{"compound": "Co(0001) (clean surface)", "system": "surface Co atom (bonded to 9 Co, and to Ti of the adsorbate; 0.2 Å below the adsorbate-free surface's top heavy atom) beside intact adsorbed TiCl4, adsorbed at an areal density of 1.19/nm²", "method": "r2SCAN+rVV10", "shortest Co-Co bond distance [angstrom]": 2.29, "length of the longest cobalt–cobalt bond [angstrom]": 2.52, "Co–Ti bond length to the adsorbate [angstrom]": 2.13}